First-principles data

We ran ωB97M-V//r2SCAN+rVV10 on B₂H₆ on hydroxylated α-Al₂O₃(0001) with 15.3 bridging OH per nm² (coverage 0.73 × 10¹⁴ cm⁻², molecular state) (remark: not checked against measurements) and found that its E_slab+ads − E_slab − E_ads,free is -0.42 eV.

We ran RPBE-D3//r2SCAN+rVV10 on the Co(CO)₃(NO)/m-HfO₂(-111) adsorption system, fluorinated surface with 18.3 fluorine atoms/nm² (coverage 0.76 × 10¹⁴ cm⁻², molecular state) (remark: not checked against measurements; the surface is metastable, as it has a lower form) and found that its E_slab+ads − E_slab − E_ads,free is -0.43 eV.